compound	space group	system	theory	result
Cd4Ta3SbO14	R-3m	-	DFT-r2SCAN	ρ_calc 7.96 g/cm3; energy above the lowest-energy combination of other phases -4 meV/atom; E_coh 5.44 eV atom⁻¹
FeCuAl2	Fm-3m	-	DFT-r2SCAN	modulus of rigidity (G) 84 GPa; elastic modulus 209 GPa
MoS24Sc23Se24	P1, No. 1	-	DFT-r2SCAN	K_0 55 GPa
La2O4Sr	Pnma, No. 62	-	DFT-r2SCAN	modulus of rigidity (G) 43 GPa; elastic modulus 111 GPa
Nb3In	Pm-3n	(321) surface	DFT-r2SCAN	γ_surf 2.06 J m⁻²
AsLiNaO6Sb	R3, No. 146	-	DFT-HSE06	calculated min. direct gap 5.19 eV
Ag6GeO8S	I41/amd, No. 141	-	DFT-r2SCAN	elongation of the equilibrium crystal habit 1.45; flatness of the Wulff construction 1; Wulff area fraction of the main facet family 53 %; weighted surface energy γ̄ (Wulff shape) 0.53 J m⁻²; formation energy of a 5 nm nanoparticle -0.796 eV atom⁻¹; degree of sphericity of the equilibrium crystal habit 0.91
Bi2OS2	Pnma, No. 62	-	r2SCAN+D4	magnetic moment per atom 0.00 μB per atom